{"compound": "step HI* + O* → OH* + I* on Ru(0001) with a preadsorbed O coverage of 11.8 nm⁻²", "system": "1.02 nm² cell", "method": "harmonic transition-state theory on r2SCAN+rVV10//rev-vdW-DF2", "remark": "the same calculation in rev-vdW-DF2 missed its lab check on clean surfaces' barriers", "log10 of the forward rate constant in s⁻¹ (200 °C, per site at unit coverages)": 8.7, "log10 of the forward rate constant in s⁻¹ (300 °C, per site at unit coverages)": 9.3, "log10 of the forward rate constant in s⁻¹ (400 °C, per site at unit coverages)": 9.8, "log10 of the backward rate constant in s⁻¹ (300 °C, per site at unit coverages)": -0.8}
{"compound": "non-crystalline In–Ga–Zn oxide with [In]:[Ga]:[Zn] = 1:1:2", "system": "Ga atom (neighbours O at 1.88, 1.93, 1.93 and 2.07 Å; nearest metal Zn at 2.81 Å; 1.76 Å from the defect) at an O vacancy (charge +1; the missing O was bonded to 2 Ga and 1 Zn; nearest metals Ga at 1.5 Å, Ga at 1.8 Å, Zn at 2.0 Å, In at 3.2 Å and Zn at 3.2 Å)", "method": "HSE06 on r2SCAN geometries", "remark": "not checked against measurements; a learned potential made the glass; the structure isn't a minimum in HSE06; this method's Ga and In couplings were 30 to 70% too small in two measured radicals; the isotropic part lacks core polarization; this form is never the stable one in HSE06", "isotropic ⁶⁹Ga hyperfine coupling [MHz]": 403, "principal ⁶⁹Ga hyperfine value (smallest in size) [MHz]": 365, "principal ⁶⁹Ga hyperfine value (middle in size) [MHz]": 366, "principal ⁶⁹Ga hyperfine value (largest in size) [MHz]": 478}
{"compound": "gaseous Al(PH3)", "system": "name: (phosphine)aluminium", "method": "PBE0-D3(BJ)//ωB97X-D3(BJ)", "remark": "not checked against measurements", "vertical ionization energy [eV]": 5.71, "adiabatic ionization energy [eV]": 5.54, "vertical electron affinity [eV]": 0.39, "adiabatic electron affinity [eV]": 0.56, "anion vertical detachment energy [eV]": 0.66}
{"compound": "adsorbate-free amorphous InGaZnO₄", "system": "reaction SiH2Cl2 → SiH2Cl* + Cl* (dissociative adsorption), 1.16 nm² cell", "method": "HSE06-D3(BJ)//r2SCAN+rVV10", "remark": "not checked against measurements; one patch of a glass that a learned potential made", "reaction energy (from the separated reactants to the product) [eV]": -2.79, "reaction energy (from the separated reactants to the product, at the best site found) [eV]": -3.07}
{"compound": "polar orthorhombic (Pca21) ZrO2 with uncompensated vacancies on 6.25% of the O sites", "system": "stress-free, Zr32O60 cell, uniform polarization reversal with oxygen crossing the cation planes, through Pbcm", "method": "r2SCAN+rVV10", "volume per cation site (at the transition state) [Å³]": 32.28, "calculated band gap (at the transition state) [eV]": 1.8}
{"compound": "β-Si3N4(0001) with 6.0 OH and 6.0 NH per nm²", "system": "reaction O-[C3H9Si]* + MoO2Cl2 → O-MoOCl2(O[C3H9Si])* at a full inhibitor layer of (dimethylamino)trimethylsilane (bound by SiMe3(NMe2) + H* → SiC3H9* + C2H7N; 2.0 per nm²), less one molecule per cell,, 1.50 nm² cell, gas at 10 Pa", "method": "transition-state theory on HSE06-D3(BJ)//r2SCAN+rVV10", "remark": "not checked against measurements; an unconfirmed saddle; the slab has a lower form; with estimated vibrations", "log10 of the rate constant of the reaction from the adsorbed state in s⁻¹ (400 °C)": -7.8}
{"compound": "amorphous In-Ga-Zn oxide (In:Ga:Zn = 5:1:3)", "system": "O atom (bonded to 3 In at 2.04 to 2.14 Å), defect-free, quenched sample 4", "method": "HSE06 on r2SCAN geometries", "remark": "such values missed their lab check; a learned potential made the glass; the sign means little, as η is near 1", "quadrupole coupling C_Q of ¹⁷O [MHz]": 4.46}
{"compound": "bilayer model 2 of a-SiO₂ on top of a-InGaZnO₄", "system": "O atom (bonded to 1 H at 0.98 Å and 1 Si at 1.66 Å with an angle of 114°; bonded to the added H; 0.5 Å into the amorphous InGaZnO4 from the interface) at an O vacancy with added H (charge +3; 0.4 Å into the amorphous InGaZnO4 from the interface) in a stack", "method": "r2SCAN ΔSCF on HSE06 geometries", "remark": "atoms' shifts narrowly missed their lab check; one small model of the interface; includes a wider rearrangement of the stack; atoms move off their sites; the passivant doesn't stay bonded at the defect", "core-level O 1s binding-energy shift (relative to the mean line inside the amorphous InGaZnO4 without the defect) [eV]": 3.69}
{"compound": "reaction Rh(Me-amd)* → Rh(CH3NC(CH3)NCH2)* + H* on Rh(111)", "system": "Me-amd: N,N'-dimethylacetamidinate", "method": "optB88-vdW//rev-vdW-DF2", "remark": "the same calculation in rev-vdW-DF2 missed its lab check", "activation barrier from the adsorbed reactant [eV]": 0.69}
{"compound": "antimony cluster (n = 6) on a graphene support", "system": "lowest form found, unreacted with the surface", "method": "DFT (PBEsol)", "remark": "the same calculation in r2SCAN+rVV10 missed its lab check", "binding energy per atom against isolated adatoms (positive if bound) [eV]": 2.56, "energy to detach one atom as an isolated adatom [eV]": 3.16, "binding energy per atom against free atoms (positive if bound) [eV]": 2.60, "energy to split into adsorbed clusters of 4 and 2 atoms [eV]": 1.42, "energy to split into adsorbed clusters of 3 and 3 atoms [eV]": 3.11}
{"compound": "O vacancy with added 2 H near the interface of nitrided SiO2 on the polar faces of 4H-SiC", "system": "0.9 Å into the amorphous SiO2 from interface 1, the Si face, (0001), of 4H-SiC against nitrided SiO2", "method": "r2SCAN meta-GGA", "remark": "one site in one model; shallow levels aren't counted", "stable charge with the Fermi level at the VBM of 4H-SiC [e]": 2, "stable charge with the Fermi level at the CBM of 4H-SiC [e]": 0.00}
{"compound": "amorphous In-Zn-O with In:Zn = 1:5", "system": "O atom (bonded to 2 In and 2 Zn; 3.46 Å from the defect) at an O vacancy (charge 0; the missing O was bonded to 4 Zn; nearest metals Zn at 1.7 Å, Zn at 1.9 Å, Zn at 2.1 Å, Zn at 2.8 Å and Zn at 2.9 Å)", "method": "LAK on r2SCAN geometries", "remark": "such values missed their lab check; a learned potential made the glass; it may ionize in a larger cell", "quadrupole coupling C_Q of ¹⁷O [MHz]": 1.85}